Computed values

At the B2GP-PLYP-D3(BJ)//ωB97X-D3(BJ) level, the dissociation of gaseous TiF$_{4}$(C$_{2}$H$_{4}$) into TiF$_{4}$ and C$_{2}$H$_{4}$ (remark: not checked against measurements) shows a bond dissociation energy (BDE) at 0 K of 0.16 eV.
At the PBE0-D3(BJ)//ωB97X-D3(BJ) level, the gas-phase bond fission of CF$_{3}$O yielding COF$_{2}$ + F (parent molecule: trifluoromethoxy radical) (remark: not checked against measurements) shows a bond dissociation energy (BDE) at 0 K of 1.13 eV.
At the B2GP-PLYP-D3(BJ)//ωB97X-D3(BJ) level, the gas-phase dissociation RhCp(SMe2) → RhCp + Me2S (remark: not checked against measurements; a ground state's spin is unsure) shows a bond dissociation energy (BDE) at 0 K of 1.44 eV.
At the PBE0-D3(BJ)//ωB97X-D3(BJ) level, the gas-phase bond fission of WOCl$_{2}$ yielding WOCl + Cl (remark: not checked against measurements; a ground state's spin is unsure) shows a bond dissociation energy (BDE) at 0 K of 4.64 eV.
According to CCSD(T)//ωB97X-D3(BJ), the gas-phase dissociation AlH(iPr) → AlH + iPr (remark: not checked against measurements) has a bond dissociation energy (BDE) at 0 K of 1.50 eV.
At the PBE0-D3(BJ)//ωB97X-D3(BJ) level, the gas-phase bond fission of GeFCl$_{3}$ yielding GeCl$_{3}$ + F (remark: not checked against measurements) shows a bond dissociation energy (BDE) at 0 K of 4.90 eV.
At the CCSD(T)//ωB97X-D3(BJ) level, the gas-phase dissociation TiCl(OMe)2 → Ti(OMe)2 + Cl (remark: not checked against measurements) shows a bond dissociation energy (BDE) at 0 K of 5.00 eV.
At the CCSD(T)//ωB97X-D3(BJ) level, the gas-phase bond fission of TiF$_{2}$Cl yielding TiFCl + F (remark: not checked against measurements) shows a bond dissociation energy (BDE) at 0 K of 6.38 eV.
At the r²SCAN-D4//ωB97X-D3(BJ) level, the gas-phase dissociation BH2(OSiMe3) → BH(OSiMe3) + H (remark: not checked against measurements) shows a bond dissociation energy (BDE) at 0 K of 4.13 eV.
According to CCSD(T)//ωB97X-D3(BJ), the gas-phase dissociation SbH2(OMe) → SbH(OMe) + H (remark: not checked against measurements) has a bond dissociation energy (BDE) at 0 K of 2.75 eV.
According to ωB97M-V//ωB97X-D3(BJ), the gas-phase bond fission of ZrFCl$_{2}$ yielding ZrCl$_{2}$ + F (remark: not checked against measurements) has a bond dissociation energy (BDE) at 0 K of 6.83 eV.
At the r²SCAN-D4//ωB97X-D3(BJ) level, the dissociation of MnBr(CO)2 into Mn(CO)2 and Br in the gas phase (remark: not checked against measurements) shows a bond dissociation energy (BDE) at 0 K of 3.26 eV.
According to CCSD(T)//ωB97X-D3(BJ), the gas-phase dissociation InMe2(NCO) → InMe2 + NCO (remark: not checked against measurements) has a bond dissociation energy (BDE) at 0 K of 4.25 eV.
At the r²SCAN-D4//ωB97X-D3(BJ) level, the gas-phase dissociation SnMe2(OH)2 → SnMe(OH)2 + CH3 (remark: not checked against measurements) shows a bond dissociation energy (BDE) at 0 K of 2.57 eV.
At the B2GP-PLYP-D3(BJ)//ωB97X-D3(BJ) level, the gas-phase dissociation BMe2(OAc) → BMe2 + OAc (remark: not checked against measurements) shows a bond dissociation energy (BDE) at 0 K of 5.61 eV.
At the B2GP-PLYP-D3(BJ)//ωB97X-D3(BJ) level, the gas-phase dissociation SeMeBr → SeBr + CH3 (remark: not checked against measurements) shows a bond dissociation energy (BDE) at 0 K of 2.49 eV.
At the B2GP-PLYP-D3(BJ)//ωB97X-D3(BJ) level, the gas-phase bond fission of ScOCl yielding ScO + Cl (remark: not checked against measurements) shows a bond dissociation energy (BDE) at 0 K of 4.71 eV.
At the r²SCAN-D4//ωB97X-D3(BJ) level, the gas-phase bond fission of CoH$_{2}$Cl yielding CoHCl + H (remark: not checked against measurements; a ground state's spin is unsure; a species has a lower, rearranged form) shows a bond dissociation energy (BDE) at 0 K of 1.15 eV.
According to r²SCAN-D4//ωB97X-D3(BJ), the gas-phase dissociation CuCl(PMe3) → Cu(PMe3) + Cl (remark: not checked against measurements) has a bond dissociation energy (BDE) at 0 K of 5.20 eV.
According to PBE0-D3(BJ)//ωB97X-D3(BJ), the gas-phase dissociation ZnCl(hmds) → Zn(hmds) + Cl (hmds: bis(trimethylsilyl)amido) (remark: not checked against measurements) has a bond dissociation energy (BDE) at 0 K of 4.58 eV.
At the CCSD(T)//ωB97X-D3(BJ) level, the gas-phase bond fission of TeF$_{2}$ yielding TeF + F (remark: not checked against measurements) shows a bond dissociation energy (BDE) at 0 K of 3.70 eV.
According to r²SCAN-D4//ωB97X-D3(BJ), the gas-phase bond fission of SiFClI yielding SiClI + F (remark: not checked against measurements) has a bond dissociation energy (BDE) at 0 K of 4.91 eV.
According to B2GP-PLYP-D3(BJ)//ωB97X-D3(BJ), the gas-phase dissociation Sb(iPr)Cl2 → Sb(iPr)Cl + Cl (remark: not checked against measurements) has a bond dissociation energy (BDE) at 0 K of 3.43 eV.
At the B2GP-PLYP-D3(BJ)//ωB97X-D3(BJ) level, the gas-phase dissociation c-C4H3F5 → C4H3F4 (SMILES F[C]1CC(F)C1(F)F) + F (parent molecule: 1,1,2,2,3-pentafluorocyclobutane) (remark: not checked against measurements) shows a bond dissociation energy (BDE) at 0 K of 4.98 eV.